First-principles data

tetragonal BaTiO3 (P4mm), Y on Ba's site / HSE06 (remark: the perfect host is probably unstable at 0 K; a further charge may be stable; this method missed its lab check) / highest stable defect charge state: 1 e / lowest stable net charge: 0.00 e
CdI2-type hafnium disulfide, W-for-Hf substitution / r²SCAN+rVV10 with HSE06 band edges / highest stable defect charge state: 2 e / lowest stable net charge: -1 e
tetragonal lead titanate (P4mm), H interstitial / r²SCAN with HSE06 band edges (remark: a lower state may be missing) / highest stable defect charge state: 1 e / lowest stable net charge: -1 e
m-hafnium oxide, Ni-for-Hf substitution / r²SCAN with HSE06 band edges (remark: this method missed its lab check) / highest stable defect charge state: 2 e
B-tantalum pentoxide, Cd-for-Ta substitution / HSE06 (remark: a further charge may be stable) / highest stable defect charge state: 3 e / lowest stable net charge: -3 e
ordered Sc0.125Al0.875N (Cm), Ru-for-Sc substitution, ordered alloy / DD-RSH-CAM / highest stable defect charge state: 3 e / lowest stable net charge: -2 e
zinc-blende Ge0.5Si0.5, Be-for-Ge substitution / HSE06 (remark: a further charge may be stable) / highest stable defect charge state: 0.00 e / lowest stable net charge: -2 e
MgO (Fm-3m), interstitial Cr / DD-RSH-CAM (remark: a lower state may be missing; the guest may have taken a host atom's site; this method missed its lab check) / highest stable defect charge state: 3 e
rhombohedral LaAlO3 (R-3c), interstitial Ti / DD-RSH-CAM (remark: a lower state may be missing; the guest may have taken a host atom's site; a further charge may be stable; this method missed its lab check) / highest stable defect charge state: 4 e
γ-indium monoselenide (R3m), W interstitial / r²SCAN+rVV10 with HSE06 band edges (remark: a lower state may be missing; a further charge may be stable) / highest stable defect charge state: 3 e / lowest stable net charge: 0.00 e
zircon-type ZrSiO4, P-for-Si substitution / DD-RSH-CAM (remark: this method missed its lab check) / highest stable defect charge state: 1 e / lowest stable net charge: -2 e
rutile SnO2 (P42/mnm), Ir on Sn's site / HSE06 / highest stable defect charge state: 2 e / lowest stable net charge: 0.00 e